crystal, symmetry, functional, incompressibility [GPa], experiment
Fe2CoPtNi4, Pmm2, EAM (force field), 173, -
tetragonal GeO2, -, r2SCAN, 248, bulk modulus 259 GPa (tetragonal)
Pb3C2Ge, P3m1, PET-OMAD-S (machine-learned potential), 63, -
SrHfSe3, No. 221, LAK, 67, -